Calculations on the reaction O-H* + SiMe3(NMe2) → O-SiMe3* + HNMe2 (SiMe3(NMe2) = (dimethylamino)trimethylsilane) on native oxide of tungsten, modeled as amorphous WO3 with 4.1 OH per nm² (A = 1.46 nm², P = 10 Pa) with transition-state theory on rev-vdW-DF2//r2SCAN+rVV10 (remark: this method missed its lab check on sticking probabilities; a higher saddle may lie on the way; a lower path may exist; no saddle was found; one patch of a glass that a learned potential made; with estimated vibrations) yield a log10 of the reactive sticking coefficient at 250 °C of -0.3. Calculations on the reaction [C6H5N]H* + MoO2Cl2 → [C6H5N]MoOCl2(OH)* at a full inhibitor layer of aniline (bound by aniline → C6H6N* + ½ H2; 2.0 per nm²), less one molecule per cell, on Co(0001) (clean surface) (A = 1.47 nm², P = 10 Pa) with transition-state theory on r2SCAN+rVV10 (remark: not checked against measurements; a higher saddle may lie on the way; an upper limit; with estimated vibrations) yield a log10 of the reactive sticking coefficient at 400 °C of 0.0. Calculations on the reaction MoO2Cl2 → MoOCl2* + O* at a full inhibitor layer of butanethiol (bound by BuSH → C4H9* + S* + ½ H2; 2.7 per nm²) on bare W(110) (1.48 nm² cell, gas at 10 Pa) with transition-state theory on optB88-vdW//r2SCAN+rVV10 (remark: not checked against measurements; from a constrained structure, not a true saddle; the inhibitors move aside, over an unknown barrier; with estimated vibrations) yield a log10 of the reactive sticking coefficient at 400 °C of 0.0. With transition-state theory with Eckart tunneling on ωB97M-V//ωB97X-D3(BJ), we obtain for the gas-phase ligand exchange Ru(Me-amd)2(CO)2 + AlH3 → RuH(Me-amd)(CO)2 + AlH2(Me-amd) (Me-amd: N,N'-dimethylacetamidinate) (remark: not checked against measurements; in ωB97M-V at 300 °C it's limited by collisions, so only an upper bound; one step's saddle wasn't found in DFT; overstated, as the saddle lies below the reactants) a base-10 logarithm of the high-pressure-limit probability of reaction per collision at 100 °C of 0.0, a base-10 logarithm of the high-pressure-limit probability of reaction per collision at 200 °C of 0.0, a base-10 logarithm of the high-pressure-limit probability of reaction per collision at 300 °C of 0.0 and a base-10 logarithm of the high-pressure-limit probability of reaction per collision at 400 °C of -0.1.